Simulation summary

formula; space group; functional; remark; result
Au-Cu-Al compound AuCu3Al2; I41/amd; EAM (force field); -; min. optical phonon freq. at Γ (imag. as negative) 54.27 1/cm
Hf-Ta-Mn compound HfTa2Mn3; P4/mmm; MACE-MPA-0 (machine-learned potential); -; min. optical phonon freq. at Γ (imag. as negative) 78.67 1/cm
Pt-Pd compound Pt4Pd3; Immm; MACE-MPA-0 (machine-learned potential); -; min. optical phonon freq. at Γ (imag. as negative) 44.46 1/cm
Mn2PAs; Pmn21; PBEsol; -; min. optical phonon freq. at Γ (imag. as negative) 154.6 1/cm
Sc-Pt-Ga compound Sc2Pt2Ga; Immm; PBEsol; -; min. optical phonon freq. at Γ (imag. as negative) 55.77 1/cm
magnesium cadmium mercury telluride MgCd3HgTe5; Cm; PET-OMat-S (machine-learned potential); -; min. optical phonon freq. at Γ (imag. as negative) 22.86 1/cm
ZrTiCoPd; P4mm; EAM (force field); doubtful: it relaxed to a cell whose proportions differ from the given one's by over 8%; min. optical phonon freq. at Γ (imag. as negative) 128.2 1/cm
Hf-Ru-Ga compound HfRuGa; P-62m; SevenNet-l3i5 (machine-learned potential); -; min. optical phonon freq. at Γ (imag. as negative) 26.32 1/cm
B7N4P3; Cm; rVV10; -; min. optical phonon freq. at Γ (imag. as negative) 43.58 1/cm
Ga2GeTe; I-42d; PET-MAD-S 1.6 (machine-learned potential); -; min. optical phonon freq. at Γ (imag. as negative) 63.89 1/cm
scandium manganese germanide ScMnGe; P4/nmm; r2SCAN; doubtful; min. optical phonon freq. at Γ (imag. as negative) 121.6 1/cm
strontium thallium oxide SrTl2O2; R-3m; vdW-DF-cx; -; min. optical phonon freq. at Γ (imag. as negative) 39.69 1/cm
BaNi3Ga2; P-1; SevenNet-l3i5 (machine-learned potential); doubtful; min. optical phonon freq. at Γ (imag. as negative) 41.65 1/cm
Hf-Zr-Cu compound HfZrCu3; Cmcm; PBEsol; -; min. optical phonon freq. at Γ (imag. as negative) 52.83 1/cm
calcium palladium antimonide Ca2Pd6Sb; C2/m; PET-MAD-S 1.6 (machine-learned potential); -; min. optical phonon freq. at Γ (imag. as negative) 63.74 1/cm
Zr-Ru-Pd-Ga compound ZrRuPdGa; I-4m2; PBEsol; -; min. optical phonon freq. at Γ (imag. as negative) 137.4 1/cm
La3P2S; P-3m1; PBEsol; -; min. optical phonon freq. at Γ (imag. as negative) 85.26 1/cm
titanium cobalt nickel silicide Ti2CoNi2Si4; P3m1; PBEsol; -; min. optical phonon freq. at Γ (imag. as negative) 105.5 1/cm
Ta-W-Mo compound TaW2Mo4; I4mm; PET-MAD-S 1.6 (machine-learned potential); -; min. optical phonon freq. at Γ (imag. as negative) 71.52 1/cm
Fe-Al compound Fe2Al; I41/amd; PBEsol; -; min. optical phonon freq. at Γ (imag. as negative) 110.6 1/cm
Pd-Au-In compound PdAu4In; C2/m; PET-MAD-S 1.6 (machine-learned potential); -; min. optical phonon freq. at Γ (imag. as negative) 59.19 1/cm
sodium thorium arsenide Na2ThAs2; P-3m1; PBEsol; -; "min. optical phonon freq. at Γ (imag. as negative) 108.6 1/cm; average ε_∞ 10.66; long-wavelength refractive index n_∞ averaged over polarisation directions 3.266"
Y-Pt-Ag compound YPtAg; Cmcm; MACE-MPA-0 (machine-learned potential); -; min. optical phonon freq. at Γ (imag. as negative) 62.01 1/cm
WVO4; Pbcn; PBEsol; "not the ground state; doubtful"; min. optical phonon freq. at Γ (imag. as negative) 28.59 1/cm